Computed values

rhombohedral Zn$_2$InSbO$_6$ (No. 146) / r2SCAN + spin-orbit coupling / spin-splitting energy ΔE (VB) 13 meV / spin-splitting parameter α of the valence band 0.08 eV Å / spin splitting of the conduction band 0.00 meV
orthorhombic PTeCl$_9$ (No. 46) / r2SCAN + spin-orbit coupling / spin-splitting energy ΔE (VB) 3 meV / spin splitting of the conduction band 0.00 meV